First-principles data

[r²SCAN] Ce-substituted α-Ga₂O₃ (R-3c, 1.56% Ce on the Ga site, 6.5×10²⁰ cm⁻³), neutral dopants in a periodic supercell, undoped r2SCAN lattice parameters, without SOC (remark: not checked against measurements; dopant states pin the Fermi level, so the carrier count is an estimate): mean energy of the lowest minority-spin Ce f level in the conduction band (above the valence band edge) = 5.81 eV, bottom of the lowest minority-spin Ce f level in the conduction band (above the valence band edge) = 5.72 eV, top of the lowest minority-spin Ce f level in the conduction band (above the valence band edge) = 5.96 eV, filling of the lowest minority-spin Ce f level in the conduction band = 0.0 %, share on Ce of the lowest minority-spin Ce f level in the conduction band = 88 %
[G0W0@ωB97X-D3(BJ)//ωB97X-D3(BJ)] gaseous ZnBrI, name: bromoiodozinc (remark: not checked against measurements): EB of occupied level 2 (numbered from the HOMO, degenerate levels grouped) = 11.1 eV, EB of occupied level 3 (numbered from the HOMO, degenerate levels grouped) = 11.6 eV, EB of occupied level 4 (numbered from the HOMO, degenerate levels grouped) = 13.1 eV, EB of occupied level 5 (numbered from the HOMO, degenerate levels grouped) = 18.5 eV, EB of occupied level 6 (numbered from the HOMO, degenerate levels grouped) = 18.7 eV, EB of occupied level 7 (numbered from the HOMO, degenerate levels grouped) = 21.4 eV
[RPBE on rescaled PBEsol geometries] Rh (space group Fm-3m), kink in the B step (close-packed, with a triangular microfacet) on the (111) surface, unreconstructed, from the vicinal (17 19 9) surface with kinks 12.0 Å apart and terraces 7.7 Å wide (remark: the same calculation in r2SCAN+rVV10 missed its lab check): kink creation energy = 234 meV, average distance between independent, thermally generated kinks as estimated at 25 °C = 1200 nm, average distance between independent, thermally generated kinks as estimated at 200 °C = 42 nm, average distance between independent, thermally generated kinks as estimated at 400 °C = 7.9 nm
[ωB97M-V//ωB97X-D3(BJ)] gaseous NiCl2(NCMe), name: (acetonitrile)dichloronickel (remark: not checked against measurements; the ion may have a lower form): adiabatic electron affinity (AEA) with the anion as a loose complex of fragments = 2.51 eV
[optB88-vdW//rev-vdW-DF2] Mo(C₆H₆)₂ adsorbed on Mo(321) with a precoverage of 10.8 NH nm⁻², supercell area of 1.67 nm² (remark: the same calculation in rev-vdW-DF2 missed its lab check on clean surfaces; an adsorbed state may be short-lived; it may split as it lands; an adsorbate's ring lies on the surface, and has nearly left its metal; it binds differently on the clean surface): change in E_ads with respect to the pristine surface (positive = less strongly bound) = 4.29 eV
[PBEsol ΔSCF on r²SCAN+rVV10 geometries] hydroxylated bixbyite In₂O₃(111) surface with 3.4 bridging OH groups per nm², surface O atom (bonded to In, and to Sn of the adsorbate; accepting an H bond from O; 0.7 Å above the adsorbate-free surface's top heavy atom) beside the adsorbed product of the step O-H* + Sn(NMe2)4 → O-Sn(NMe2)3* + HNMe2, θ = 0.56 nm⁻² (remark: its lab check passed, but had no case like this; the product may have lower forms): O 1s BE (vs. E_vac of the adsorbate-free surface, one-point calibration to experiment) = 534.27 eV, O 1s core-level shift with respect to the substrate line = 0.22 eV
[r²SCAN+rVV10] near-interface O vacancy at SiO₂ on fully relaxed Si₀.₂₅Ge₀.₇₅(001), 0.1 Å into the Si0.25Ge0.75 from interface 1, total charge 0, reaction: Si-Si + HF → Si-F + H-Si (remark: one path at one site in one model; an end point may not be fully relaxed; not checked against measurements): relative energy of the transition state (zero: separated neutral site and HF gas molecule) = 1.39 eV
[detailed balance with unit sticking on optB88-vdW//rev-vdW-DF2] ZrI4 adsorbed on Al-terminated D023-ZrAl3(110) (remark: the same calculation in rev-vdW-DF2 missed its lab check on binding energies): log10(k_des/s⁻¹) at 200 °C = -10.3, log10(k_des/s⁻¹) at 300 °C = -5.4, log10(k_des/s⁻¹) at 400 °C = -2.1